First-principles data

When B substituting for Ge (next to 2 S and 2 Se) in Ge2SSe3 [C2] (1 in 12) is calculated with PBEsol (remark: doubtful: the moment doesn't fit the electron count, so bands are partly filled on this k-mesh), the theoretical largest spacing between adjacent energy levels near the Fermi level is 1.205 eV and the theoretical highest occupied to lowest unoccupied eigenvalue gap is 0.000 eV. We ran PBE on the (101̄0) surface of K₃BrI₂ [P3̄m1] (12.9 Å thick) and found that its E_vac − E_VBM is 4.67 eV. We ran PBE on the (101) surface of Ni2B [I4/mcm] (8.1 Å film) and found that its specific surface energy is 2.25 J m-2. We ran AM05 on Hf2TaC3 [P-3m1] and found that its mean density of states in a window of roughly ±0.4 eV centred on EF is 0.229 states/eV per atom. We ran r2SCAN on the (100) surface of RuRh [C2] (12.6 Å thick) (remark: doubtful: it includes the strain energy of another functional's geometry) and found that its specific surface energy is 2.90 J m-2. When a Nb_Zr center (site 1 of 2) in ordered Hf₀.₂₅Zr₀.₇₅O₂ [P4̄m2] (substituted fraction x = 1/12) is calculated with PBE, the unit-cell parameter a is 3.615 angstrom, the c-axis lattice parameter is 10.54 angstrom, the average distance from the dopant site to its 4 nearest neighbors is 2.006 angstrom and the ΔV/V (per-atom volumes) is -0.272 %. When WMoGeSi3 [Amm2] is calculated with SevenNet-l3i5 (machine-learned potential) (remark: without LO-TO splitting), the highest phonon wavenumber at q = 0 (without LO–TO splitting) is 448 cm-1. When the (110) surface of TiGeSi [F222] (6.4 Å film) is calculated with LDA, the vacuum work function is 4.75 eV. When Se substituting for Cl in ZrTiCl6 [P-31m] (16.7% Se) is calculated with LDA, the mean density of states in a window of roughly ±0.4 eV centred on EF is 0.190 states/eV per atom, the M_tot per cell is 0.000 μB and the largest on-site spin moment is 0.000 μB. We ran PBE+rVV10L on a 2D sheet of 1T-TiSe₂ (thickness 1 layer) and found that its mean density of states in a window of roughly ±0.2 eV centred on EF is 0.287 states/eV per atom. We ran HSE03 on a neutral V_O center (site 2 of 2) in Sc₂GaAlO₆ [R3] (periodic cell with 40 atoms) and found that its theoretical largest spacing between adjacent energy levels near the Fermi level is 3.658 eV and its theoretical highest occupied to lowest unoccupied eigenvalue gap is 3.658 eV. When anti-CdI2-type Ti₂O is calculated with PBE, the volume per atom is 12.3 Å³/atom. When the (112̄0) surface of GeSiCSn [P3m1] (5.6 Å thick) is calculated with SevenNet-l3i5 (machine-learned potential), the specific surface energy is 0.86 J m-2. When a Co_B center in ScBSe₃ [I4̄m2] (at a (001) biaxial strain of -1.5% (ordered structure's axes), site fraction 1/5) is calculated with PBE, the spin polarization near the Fermi level is 1.64 %, the M_tot per cell is 3.223 μB and the largest on-site spin moment is 2.079 μB. We ran WC on GeSiN₂O [Cm] and found that its theoretical Eg^dir is 3.888 eV. We ran PBEsol on Pb₃ZrSn₂O₉ [Cm] and found that its heat of formation is -1.82 eV per atom. We ran PBE on a Mg_Zn center (site 1 of 3) in ordered Cd₀.₄Zn₀.₆O [R3m] (substituted fraction x = 1/9) and found that its theoretical highest occupied to lowest unoccupied eigenvalue gap is 0.000 eV. We ran vdW-DF on the (110) surface of zincblende MgSe (4.2 Å thick) and found that its theoretical Eg^dir is 3.324 eV. Experimentally, bulk MgSe (zincblende, F-43m) has a band gap of 4.0 eV. We ran HSE06 on the (001) surface of rocksalt PbTe [Fm3̄m] (9.7 Å thick) and found that its theoretical Eg^dir is 1.194 eV. As measured, bulk PbTe (rocksalt, Fm-3m) has a smallest direct gap of 0.32 eV (300 K). When a neutral V_Al center in AlP [Pa3̄] (32-atom cell, Al-rich growth conditions) is calculated with r2SCAN, the defect formation enthalpy ΔHf is 4.17 eV. When a 2D sheet of ordered MoTe₁.₅S₀.₅ [Cm] (thickness of 3 layers) is calculated with r2SCAN (remark: doubtful), the CBM depth below vacuum is 3.70 eV. When the (001) surface of rocksalt LiCl [Fm3̄m] (12.7 Å thick) is calculated with PBEsol, the average nearest-neighbor distance is 2.498 angstrom and the film thickness (nucleus to nucleus) is 10.29 angstrom. When the (001) surface of rutile (TiO₂) (8.8 Å thick) is calculated with LDA, the specific surface energy is 1.53 J m-2. In the lab, TiO2 (rutile, P42/mnm) shows a mean surface energy of 2.2 J/m² (calorimetry). We ran LDA on TaNbN2 [Pmm2] and found that its unit-cell parameter a is 2.850 angstrom, its b lattice parameter is 2.918 angstrom and its c-axis lattice parameter is 5.052 angstrom.